{"formula": "GaN(10-10) with every surface Ga capped by one NH2 and every surface N by one H", "case": "reaction N-H* + SiH3(NiPr2) → N-SiH3* + HNiPr2 (first ligand exchange), in-plane supercell area of 0.99 nm²", "xc": "RPBE//r²SCAN+rVV10", "remark": "not checked against measurements", "adsorption energy before reaction (negative if bound) [eV]": 0.37, "reaction energy (from the separated reactants to the separated products) [eV]": 0.01, "reaction energy (from the separated reactants to the separated products, at the best site found) [eV]": -0.15, "reaction energy (from the separated reactants to the adsorbed products, before desorption) [eV]": 0.51, "desorption energy of the gaseous product [eV]": -0.50}
{"formula": "gaseous Si(CH2tBu)F3", "case": "name: trifluoro(neopentyl)silane", "xc": "binary-encounter-Bethe (BEB) theory on G0W0 levels//ωB97X-D3(BJ)", "remark": "this method missed its lab check", "peak total electron-impact ionization cross section [Å²]": 19.2}
{"formula": "m-HfO2", "case": "complex formed by the O self-interstitial and a Ti-for-Hf substitution (O_i–Ti_Hf), charge +1, C1 symmetry, local vibrational mode: the only one, mainly a stretch of O-O", "xc": "PBEsol at r²SCAN's lattice", "remark": "its lab check passed, but had no case like this", "harmonic wavenumber [cm-1]": 952}
{"formula": "amorphous GeSe2", "case": "one CH4 molecule, at one cell's bottleneck, centred 2.25 Å from the nearest atom of the undisturbed glass, closest contact H to Se 2.77 Å, at the transition state", "xc": "r²SCAN+rVV10", "remark": "a learned potential made the glass", "harmonic wavenumber of the guest with the glass held still (13th highest mode) [cm-1]": 190, "harmonic wavenumber of the guest with the glass held still (14th highest mode) [cm-1]": 170}
{"formula": "Ti5Si3", "sg": "P63/mcm", "case": "dissolved Ca, rich limits set by the pure elements or spontaneous vacancies, ignoring other compounds", "xc": "PBEsol on r²SCAN geometries", "remark": "the same calculation in r2SCAN missed its lab check; this route is in doubt", "equilibrium activation energy of diffusion by Ti vacancies, from its most stable site (Ti-rich) [eV]": 5.68, "equilibrium activation energy of diffusion by Ti vacancies, from its most stable site (Si-rich) [eV]": 4.33}
{"formula": "CuCl2(001) facet", "case": "ligand transfer Cl* + Sn(acac)2 → acac* + SnCl(acac), which hands acac to a top Cu atom (originally bonded to 4 Cl), surface area of 1.67 nm² per cell", "xc": "rev-vdW-DF2//r²SCAN+rVV10", "remark": "not checked against measurements; a lower magnetic state may exist; its electronic state is in doubt; the gas is oxidised by the surface as it binds", "adsorption energy before reaction (negative if bound) [eV]": -1.97}
{"formula": "3C-SiC", "sg": "F-43m, no. 216", "case": "Si self-interstitial (Si_i), 3C polytype, charge +2, spin 1, about C3v symmetry, nucleus: C with 4 Si at 1.87 to 1.91 Å, 4.74 Å from the atom with the most spin, mean of 6 alike", "xc": "r²SCAN on HSE06 geometries", "remark": "the ground state is unsure; the cell is far too small for this state; in a test radical the isotropic part was over 25% off the all-electron value", "isotropic ¹³C hyperfine coupling a [MHz]": 8.84, "axial ¹³C hyperfine coupling b (A∥ = a + 2b) [MHz]": 0.04}
{"formula": "HN(CH3)2 adsorbed on Pt(111)", "xc": "detailed balance with unit sticking on r²SCAN+rVV10//rev-vdW-DF2", "remark": "the same calculation in rev-vdW-DF2 missed its lab check on binding energies", "log10 of the desorption rate constant in s⁻¹ (200 °C)": -0.5, "log10 of the desorption rate constant in s⁻¹ (300 °C)": 2.5, "log10 of the desorption rate constant in s⁻¹ (400 °C)": 4.6}
{"formula": "clean (0001) surface of ruthenium", "case": "C atom (bonded to 2 H, N and C; C-N 1.45 Å, C-C 1.53 Å) of intact adsorbed Zr(NEtMe)4, adsorbed at a surface density of 0.63 × 10¹⁴ per cm²", "xc": "r²SCAN ΔSCF on r²SCAN+rVV10 geometries", "remark": "not checked against measurements", "initial-state part of the C 1s shift (relative to C bonded to 2 H, N and C in gaseous Zr(NEtMe)4, after adding the adsorbate-free surface's work function) [eV]": 1.73}
{"formula": "hexagonal La2O3", "sg": "P-3m1, no. 164", "case": "complex formed by an Al-for-La substitution and an Al-for-La substitution (AlLa–AlLa), charge 0, Ci but nearly C2h symmetry, local vibrational mode: the highest of 7", "xc": "r²SCAN", "share of the mode's kinetic energy (on the other of the defect's two Al)": 0.25, "share of the mode's kinetic energy (on one of the defect's two Al)": 0.22, "share of the mode's kinetic energy (on an O 1.77 Å from the defect's Al, the highest in share of 4 such)": 0.17, "share of the mode's kinetic energy (on an O 1.77 Å from the defect's Al, the 2nd highest in share of 4 such)": 0.14, "share of the mode's kinetic energy (on an O 1.77 Å from the defect's Al, the 3rd highest in share of 4 such)": 0.09, "share of the mode's kinetic energy (on an O 1.77 Å from the defect's Al, the 4th highest in share of 4 such)": 0.09}
{"formula": "rutile (TiO2)", "case": "Re-for-Ti substitution (ReTi), charge 0, spin 3/2, about D2h symmetry, nucleus: Ti with 6 O at 1.93 to 1.99 Å, 3.58 Å from the atom with the most spin, mean of 4 alike", "xc": "HSE06", "remark": "not checked against measurements", "quadrupole coupling eQVzz/h of ⁴⁷Ti [MHz]": -19.7, "field-gradient asymmetry η": 0.44}
{"formula": "Ru2Al3", "sg": "I4/mmm, no. 139", "case": "one S atom captured by the Al monovacancy, lowest-energy Al site, S coordinated by 4 Ru and 5 Al, vacancy formation energy included, S referenced to S2 gas and Al to the pure element", "xc": "PBEsol on rescaled r²SCAN geometries", "remark": "not checked against measurements", "solution energy (without zero-point energy) [eV]": -0.49, "solution energy (with zero-point energy from r2SCAN) [eV]": -0.45}
{"formula": "Ni2Al3", "sg": "P-3m1, no. 164", "case": "K impurity, chemical-potential range limited by precipitation of the pure elements or by vacancies forming spontaneously, without other compounds as competing phases", "xc": "RPBE on r²SCAN geometries", "remark": "the same calculation in r2SCAN missed its lab check; this route is in doubt", "equilibrium activation energy of diffusion by Ni vacancies, from its most stable site (Ni-rich) [eV]": 4.54, "equilibrium activation energy of diffusion by Al vacancies, from its most stable site (Ni-rich) [eV]": 1.67, "equilibrium activation energy of diffusion by Ni vacancies, from its most stable site (Al-rich) [eV]": 0.81, "equilibrium activation energy of diffusion by Al vacancies, from its most stable site (Al-rich) [eV]": 2.89}
{"formula": "H at an interstitial site near the interface between (001)-oriented bixbyite In2O3 and an amorphous Al2O3 overlayer", "case": "1.2 Å from interface 1 in a-Al2O3, bonded to 1 O for q = +1 and to 2 In for q = -1", "xc": "r²SCAN", "remark": "one site in one model; its depth differs with its charge; the same calculation in HSE06 missed its lab check", "effective correlation energy U (charge 0) [eV]": -3.79}
{"formula": "gaseous SeMeBr", "case": "name: bromo(methyl)selenium", "xc": "binary-encounter-Bethe (BEB) theory on G0W0 levels//ωB97X-D3(BJ)", "remark": "not checked against measurements", "electron-impact ionization rate coefficient (Maxwellian electrons, kT = 2 eV) [m³/s]": 5.7e-16, "electron-impact ionization rate coefficient (Maxwellian electrons, kT = 3 eV) [m³/s]": 3.9e-15, "electron-impact ionization rate coefficient (Maxwellian electrons, kT = 5 eV) [m³/s]": 2.2e-14, "electron-impact ionization rate coefficient (Maxwellian electrons, kT = 10 eV) [m³/s]": 1e-13}
{"formula": "the gas-phase abstraction Ir(EtCp)(CO)2 + O → Ir(cyclo[C(CHCH3)CHCHCHCH])(CO)2 + OH", "xc": "transition-state theory with Eckart tunneling on PW6B95-D3(BJ)//ωB97X-D3(BJ)", "remark": "not checked against measurements; overstated, as the saddle lies below the reactants", "log10 of the rate constant in cm³ molecule⁻¹ s⁻¹ (100 °C, high-pressure limit)": -9.3, "log10 of the rate constant in cm³ molecule⁻¹ s⁻¹ (200 °C, high-pressure limit)": -9.3, "log10 of the rate constant in cm³ molecule⁻¹ s⁻¹ (300 °C, high-pressure limit)": -9.4, "log10 of the rate constant in cm³ molecule⁻¹ s⁻¹ (400 °C, high-pressure limit)": -9.6}
{"formula": "Rh(acac)(CO)2 adsorbed on Rh(211) precovered with 7.9 NH per nm²", "case": "1.78 nm² cell, acac: acetylacetonate", "xc": "rev-vdW-DF2", "shortest bond from adsorbate Rh to surface Rh [Å]": 2.71, "shortest bond from adsorbate C to surface Rh [Å]": 2.01, "longest C-C bond length within the adsorbate [Å]": 1.51, "Rh-O bond length within the adsorbate [Å]": 2.12, "longest C-O bond length within the adsorbate [Å]": 1.28, "Rh-C bond length within the adsorbate [Å]": 1.95}
{"formula": "the aqueous oxidation of the Si-Ge bond of Si(GeH3)(SiH3)(OH)-GeH3 (a cluster model of SiGe) by H2O2", "case": "3 further explicit waters, etchant at 1 mol/L, multistep oxidation", "xc": "PBE0-D3(BJ)/SMD//B3LYP-D4", "remark": "this method missed its lab check; ωB97M-V's barriers for Ge and SiGe are far above those from measured etch rates", "Gibbs energy barrier at 25 °C (largest rise from the reactants or any minimum reached first) [kJ/mol]": 83.5, "log10 of the Eyring rate per bond in s⁻¹ (25 °C, 1 mol/L of etchant)": -1.8}
{"formula": "entrance-channel complex of the gas-phase Mo(CH3O)Cl4 + CH3OH → Mo(CH3O)2Cl3 + HCl protolysis", "case": "doublet spin state", "xc": "ωB97X-D3(BJ)", "Mo-Cl distance (bond that the reaction breaks) [Å]": 2.34, "Mo-Cl Mayer bond order (bond that the reaction breaks)": 0.96, "H-O distance (bond that the reaction breaks) [Å]": 0.97, "H-O Mayer bond order (bond that the reaction breaks)": 0.92, "Mo-O distance (bond that the reaction forms) [Å]": 2.22, "Mo-O Mayer bond order (bond that the reaction forms)": 0.39}
{"formula": "m-HfO2(001) on a-SiO2", "case": "Hf atom (bonded to 7 O at 2.04 to 2.48 Å; 4.6 Å from the defect's centre; 1.2 Å into the monoclinic HfO2 from the interface) at interstitial H (charge +1; 0.6 Å into the amorphous SiO2 from the interface) in a stack", "xc": "PBEsol ΔSCF on HSE06 geometries", "remark": "atoms' shifts narrowly missed their lab check; one small model of the interface; the frozen core made Hf's shifts 21% too large in test molecules", "core-level Hf 4f binding-energy shift (relative to the same atom without the defect) [eV]": 0.28, "initial-state part of the Hf 4f shift (relative to the same atom without the defect) [eV]": 0.28, "final-state (screening) part of the Hf 4f shift (relative to the same atom without the defect) [eV]": 0.00}
{"formula": "splitting of surface-bound Al(CH3)2Cl into surface-bound Al(CH3)2 and Cl on the Al/Ni-terminated (110) face of NiAl already carrying 22.4 adsorbed nickel atoms per square nanometer", "case": "in-plane cell area 0.94 nm²", "xc": "harmonic transition-state theory on r²SCAN+rVV10//rev-vdW-DF2", "remark": "the same calculation in rev-vdW-DF2 missed its lab check on clean surfaces' barriers; the surface itself rearranges; may include the slab's own magnetism; the layer rearranges into a higher form than its reference, and a lower one may exist", "log10 of the reaction probability per collision from the gas (300 °C)": 0.0}
{"formula": "monoclinic ZrO2", "sg": "P21/c, no. 14", "case": "complex formed by a N-for-O substitution and an Al-for-Zr substitution (NO–AlZr), charge +1, spin 1/2, on the O site with 3 Zr at a mean 2.09 Å, about C1 symmetry, nucleus: O with 3 Zr at 2.11 to 2.23 Å and 1 Al at 2.41 Å, 2.7 Å from the atom with the most spin", "xc": "HSE06", "remark": "this charge is never the stable one", "isotropic ¹⁷O hyperfine coupling a [MHz]": -6.70, "axial ¹⁷O hyperfine coupling b (A∥ = a + 2b) [MHz]": -3.82, "quadrupole coupling eQVzz/h of ¹⁷O [MHz]": -0.49, "field-gradient asymmetry η": 0.81, "net spin on the atom (in its Voronoi cell) [electrons]": 0.021, "net s spin on the atom (in its PAW sphere) [electrons]": 0.001}
{"formula": "Ge(100)(2×1) with 0.5 ML OH and 0.5 ML H paired on each dimer, with OH confined to one side of the row", "case": "C atom (in C2H5Zn; bonded to 2 H, C and Zn) of reacted ZnEt2 (split into C2H6OZn (with OH from the slab, on O) and C2H5 (on Ge)), adsorbed at a surface density of 0.78 × 10¹⁴ per cm²", "xc": "HSE06 ΔSCF on r²SCAN+rVV10 geometries", "remark": "its lab check passed, but had no case like this; other products may be lower", "core-level C 1s binding energy (from the vacuum level of the adsorbate-free surface, calibrated to one measured line) [eV]": 288.36}
{"formula": "non-crystalline Ga-Zn oxide of metal composition Ga:Zn = 5:1", "case": "O atom (bonded to 3 Ga; 2.75 Å from the defect) at an O vacancy holding two H (charge +2; as one H on metal and a hydroxyl; the missing O was bonded to 3 Ga; nearest metals Ga at 1.6 Å, Ga at 2.6 Å, Ga at 3.0 Å, Ga at 3.3 Å and Ga at 3.3 Å)", "xc": "HSE06 on r²SCAN geometries", "remark": "such values missed their lab check; a learned potential made the glass", "quadrupole coupling C_Q of ¹⁷O [MHz]": 6.38}